At the LAK + Landauer transport level, C at an interstitial position in the asymmetric Σ33 interface between (-2 -13 5)- and (-3 -3 2)-faced bcc Mo grains, 33.6° misorientation (rank 40 among 76 sites, lowest MLIP energy first, solute density 0.72 nm⁻²) (remark: the same calculation in r2SCAN missed its lab check on pure metals' clean boundaries) shows a segregation-induced change in GB specific resistance of 0.069 fΩ m², a resistance–area product (RA) of 0.955 fΩ m², a 1 − T̄ for electrons incident from the (-2 -13 5) grain (T̄ = mean transmission probability) of 53.1 %, a 1 − T̄ for electrons incident from the (-3 -3 2) grain (T̄ = mean transmission probability) of 52.6 % and an area-normalized Landauer conductance of 0.5531 ×10¹⁵ S/m².